- Mg2HgZnS4 (I-42m): the study of doping limits (r2SCAN, against HSE06's band edges) n-type doping limit below the conduction-band bottom 0.07 eV, p-type doping limit above the valence-band top 0.39 eV
- Cu4CdZnSn2S8 (P-42m): the study of doping limits (r2SCAN+rVV10, against HSE06's band edges) n-type doping limit below the conduction-band bottom 0.449 eV, p-type doping limit above the valence-band top 0.20 eV